r2SCAN+rVV10 run on layered hexagonal GaN alloyed with Mg and Ta (16.7% and 8.33% of the cation sublattice, respectively), flat layers imposed, zero stress, one Ga36Mg8Ta4N48 special quasirandom structure (SQS) finished: effective coordination number around Ga = 3.9, average bond distance of Ga to its bonded neighbors = 1.977 Å, effective coordination number around Mg = 4.5, average bond distance of Mg to its bonded neighbors = 2.093 Å, effective coordination number around Ta = 4.2, average bond distance of Ta to its bonded neighbors = 1.995 Å
r2SCAN+rVV10 run on tetragonal (P42/nmc) ZrO2 with Ga on 12.5% of the cation sites and compensating vacancies on 3.12% of the O sites, clamped to the polar phase's (111) plane at 0% biaxial strain, in its own lowest orientation, one quasi-random Zr28Ga4O62 cell (remark: the tetragonal cell is distorted, and is tetragonal only on average) finished: effective coordination number around Ga = 4.3, average bond distance of Ga to its bonded neighbors = 1.898 Å, effective coordination number around Zr = 6.5, average bond distance of Zr to its bonded neighbors = 2.145 Å, effective coordination number around O = 3.1, average bond distance of O to its bonded neighbors = 2.108 Å
r2SCAN+rVV10 run on layered hexagonal GaN alloyed with Zn and Ge (4.17% and 4.17% of the cation sublattice, respectively), flat layers imposed, zero stress, one Ga44Zn2Ge2N48 special quasirandom structure (SQS) finished: effective coordination number around Ga = 3.5, average bond distance of Ga to its bonded neighbors = 1.934 Å, effective coordination number around Zn = 3.3, average bond distance of Zn to its bonded neighbors = 1.980 Å, effective coordination number around Ge = 4.0, average bond distance of Ge to its bonded neighbors = 1.908 Å
r2SCAN+rVV10 run on rock salt GaN with Cr on 25% of the cation sites, stress-free, one quasi-random Ga36Cr12N48 cell (remark: an electronic state is unsure) finished: effective coordination number around Ga = 6.0, average bond distance of Ga to its bonded neighbors = 2.102 Å, effective coordination number around Cr = 6.0, average bond distance of Cr to its bonded neighbors = 2.098 Å, effective coordination number around N = 6.0, average bond distance of N to its bonded neighbors = 2.101 Å
r2SCAN+rVV10 run on layered hexagonal GaN alloyed with Be and Sn (4.17% and 4.17% of the cation sublattice, respectively), flat layers imposed, zero stress, one Ga44Be2Sn2N48 special quasirandom structure (SQS) finished: effective coordination number around Ga = 3.4, average bond distance of Ga to its bonded neighbors = 1.929 Å, effective coordination number around Be = 3.0, average bond distance of Be to its bonded neighbors = 1.739 Å, effective coordination number around Sn = 4.3, average bond distance of Sn to its bonded neighbors = 2.062 Å
r2SCAN+rVV10 run on B3-type GaN with cation-site occupancies of 25% Be and 25% Zr, zero stress, one Ga24Be12Zr12N48 special quasirandom structure (SQS) finished: effective coordination number around Ga = 4.0, average bond distance of Ga to its bonded neighbors = 1.954 Å, effective coordination number around Zr = 4.0, average bond distance of Zr to its bonded neighbors = 2.058 Å, effective coordination number around Be = 3.7, average bond distance of Be to its bonded neighbors = 1.809 Å